AlGa5Mg6 (Immm, no. 71)
functional: SCAN+rVV10
remark: doubtful: it includes the strain energy of another functional's geometry
formation energy per atom: -0.15 eV atom⁻¹

Sn2Al4La3 (C2/m, no. 12)
functional: GGA-PBEsol
formation energy per atom: -0.59 eV atom⁻¹

Pd11V (Cmmm, no. 65)
functional: r²SCAN
formation energy per atom: -0.14 eV atom⁻¹

SnAg3Ba (I4mm, no. 107)
functional: PET-MAD-S 1.6 (machine-learned potential)
formation energy per atom: -0.29 eV atom⁻¹

Cr7V (I4/mmm, no. 139)
functional: HSE
remark: doubtful: it includes the strain energy of another functional's geometry
formation energy per atom: 0.86 eV atom⁻¹

MgPb2GeSe2S2 (C2, no. 5)
functional: PET-OMat-S (machine-learned potential)
formation energy per atom: -0.61 eV atom⁻¹

CdCu2GeSe3S (Cm, no. 8)
functional: HSE
remark: doubtful: it includes the strain energy of another functional's geometry
formation energy per atom: -0.48 eV atom⁻¹

Ra2LuMoO6 (Fm-3m)
functional: HSE
remark: doubtful: it includes the strain energy of another functional's geometry
formation energy per atom: -2.74 eV atom⁻¹